- Y2MoWO8 (C2): DFT (LDA) (remark: doubtful: it includes the strain energy of another functional's geometry) mixing enthalpy with respect to C2/c YWO4 and C2/c YMoO4 0.381 meV per atom